Calculated properties

We ran GGA-PBEsol on Ge_As in InAs (charge state -1) and found that its separation between the germanium atom and each of its 4 nearest indium atoms is 2.59 Å.